Cd2PI (P3m1) (-2.4% biaxial strain in the (0001) plane) was studied in DFT-LDA, where its strain energy equals 12.08 meV atom⁻¹ and its mean in-plane stress σ_∥ (positive = tensile) equals -2.789 GPa.